Computed values

near-interface V_Si in a SiO$_2$/Si$_{0.75}$Ge$_{0.25}$(001) stack (Si$_{0.75}$Ge$_{0.25}$ strained to Si), 2.0 Å from interface 2 on the Si$_{0.75}$Ge$_{0.25}$ side, site with 4 Si neighbors
functional: HSE
remark: one site in one model; one charge is only metastable; a nearby site is lower; a lower state of another sort isn't counted; includes a wider rearrangement of the stack; the carrier is trapped on other atoms nearby; not converged with the cell's size; this method missed its lab check
transition level above valence band of Si0.75Ge0.25 (+2/+1): -0.13 eV
transition level below conduction band of Si0.75Ge0.25 (+2/+1): 1.04 eV
transition level above valence band of amorphous SiO2 (+2/+1): 4.27 eV
transition level below conduction band of amorphous SiO2 (+2/+1): 3.21 eV

interstitial H near the interface of HfO2/SiO2 on Si0.75Ge0.25(001) strained to Si, 0.5 Å into the Si0.75Ge0.25 from interface 4, the lower (001) face of Si0.75Ge0.25 against SiO2, bonded to 1 Si at charge +1, bonded to 1 Si at charge -1
functional: TASK
remark: one site in one model; the same calculation in HSE06 missed its lab check
transition level above valence band of Si0.75Ge0.25 (+1/-1): 0.17 eV

V_Si near the interface of Si$_{0.75}$Ge$_{0.25}$ grown pseudomorphically on Si(001), 3.4 Å from interface 1 on the Si$_{0.75}$Ge$_{0.25}$ side, site with 4 Si neighbors
functional: HSE
remark: one site in one model; one charge is only metastable; a nearby site is lower; a lower state of another sort isn't counted; this method missed its lab check
transition level above valence band of Si0.75Ge0.25 (+1/0): -0.20 eV
transition level below conduction band of Si0.75Ge0.25 (+1/0): 1.11 eV
transition level above valence band of Si (+1/0): 0.06 eV
transition level below conduction band of Si (+1/0): 1.06 eV